DFT results

crystal  space group  case  theory  result
niobium subcarbide (Nb2C)  No. 164  -  GGA-PBEsol  resistivity times mean free path, ρλ (along c) 19.56 10⁻¹⁶ Ω m²
TiCoCu2  No. 99  -  r²SCAN  resistivity times mean free path, ρλ (along c) 52.03 10⁻¹⁶ Ω m²
Ti2Cd  No. 139  (001) plane strained biaxially by +1.6%, remaining dimensions unchanged  r²SCAN  resistivity times mean free path, ρλ (along c) 34.66 10⁻¹⁶ Ω m²; energy relative to the unstrained cell 6.503 meV/atom; mean in-plane stress, positive in tension 3.519 GPa
hexagonal close-packed lutetium  -  under 8 GPa pressure  GGA-PBEsol  resistivity times mean free path, ρλ (along c) 5.309 10⁻¹⁶ Ω m²